According to r2SCAN+rVV10, the etch step (*Ge)(*Si)(*SiF)GeF + H(g) → (*Si)(*SiF)GeHF + *Ge• (H• breaking the Ge-Ge back bond) on F/Si0.5Ge0.5(100)-(2×1) at a coverage of one F on each dimer atom (at a site with one Ge that starts bonded to F at 1.75, Si at 2.40, Si at 2.47 and Ge at 2.43 Å, whose 2.43 Å bond breaks, 1.22 nm² cell) (remark: one random arrangement of the alloy) has a ZPE correction to the reaction energy (separated reactants → product) of 0.19 eV.
At the level of a mean-field microkinetic model on optB88-vdW//rev-vdW-DF2 (worse than guessing on published processes), Ni(iPr-dad)2/O2 thermal ALD of Ni on Ni(111) (doses: 10 Pa for 2 s then 100 Pa for 10 s, with 5 s purges, iPr-dad: 1,4-diisopropyl-1,4-diazabutadiene) (remark: this model missed its lab check; the growth of metal is probably false, as such processes give oxides; the model has no sink for the precursor's carbon, so any that stays limits growth; no sign that the precursor is stable; saturation is unsure, as dense layers rebuild the surface) shows an upper edge of the ALD window within the scanned range of 50 to 400 °C of 400 °C.